compound, space group, theory, density of states within about 0.2 eV of the Fermi level [states/eV per atom]
NiAuBi2, #164, r²SCAN+rVV10, 0.456
WVSiGe3, #8, HISS+SOC, 0.268